First-principles data

Formula  System  Method  Remark  Initial-state average ICOHP of the back bonds to Hf left unbroken, for surface O that gains 1 added H neighbors [eV]  Final-state average ICOHP of the unbroken back bonds to Hf of surface O atoms having 1 added H neighbours [eV]
initially clean m-HfO₂(001) with 8.5 HCl/nm² adsorbed (rearranged structure)  cell area 1.05 nm²  r2SCAN+rVV10  a rebuilt layer, which a real surface needn't reach; from a provisional projection  -7.23  -5.23